{"formula": "Ca3GeS4", "sg": "Pmm2", "case": "Te substituting for S (TeS) (next to 2 Ca and 4 Ge), 1 out of 16", "xc": "DFT-PBEsol", "energy of substitution [eV]": 0.95}
{"formula": "CuBi4Te7", "sg": "P-3m1", "case": "Sn substituting for Bi (SnBi) (site 2 of 2), 1 out of 12", "xc": "rVV10", "energy of substitution [eV]": 0.04}
{"formula": "CuSbTe", "sg": "P2_13", "case": "Cl substituting for Te (ClTe), 1 out of 8", "xc": "DFT-r2SCAN", "energy of substitution [eV]": -0.43}
{"formula": "MgZn3Te4", "sg": "Amm2", "case": "Cu substituting for Zn (CuZn) (site 2 of 2), 1 out of 12", "xc": "DFT-PBEsol", "energy of substitution [eV]": 1.22}
{"formula": "Hf4ZnGa", "sg": "P4/mcc", "case": "Cd substituting for Ga, 1 in 4", "xc": "vdW-DF3-opt1", "remark": "doubtful: it includes the strain energy of another functional's geometry", "energy of substitution [eV]": 1.82}
{"formula": "Mg2Sc3Cu", "sg": "P4/mmm", "case": "Pb substituting for Mg (PbMg), 1 out of 8", "xc": "DFT-HSE06", "remark": "doubtful", "energy of substitution [eV]": -1.24}
{"formula": "ZnTe", "sg": "F-43m", "case": "C substituting for Zn, 1 in 16", "xc": "MACE-MPA-0+D3(BJ) (machine-learned potential)", "energy of substitution [eV]": 5.37}
{"formula": "α-SnS", "sg": "Pnma", "case": "Re substituting for Sn, 1 in 16", "xc": "TM", "remark": "doubtful: it includes the strain energy of another functional's geometry", "energy of substitution [eV]": 3.94}
{"formula": "TiPt4Pd3Si8", "sg": "Pm", "case": "Ga substituting for Pt (GaPt) (site 3 of 4), 1 out of 8", "xc": "PET-OMat-S (machine-learned potential)", "energy of substitution [eV]": 2.13}
{"formula": "orthorhombic BeSiN2", "sg": "Pna21", "case": "In substituting for Si, 1 in 8", "xc": "PET-OMat-S (machine-learned potential)", "energy of substitution [eV]": 5.74}
{"formula": "Hf2Zr3C2N3", "sg": "R3m", "case": "P substituting for C (PC) (next to 3 Hf and 3 Zr), 1 out of 8", "xc": "r²SCAN+SOC", "remark": "doubtful: it includes the strain energy of another functional's geometry", "energy of substitution [eV]": 1.31}
{"formula": "Nb3MnSe6", "sg": "P6322", "case": "I substituting for Se, 1 in 24", "xc": "r²SCAN+rVV10", "remark": "doubtful: it includes the strain energy of another functional's geometry", "energy of substitution [eV]": 0.67}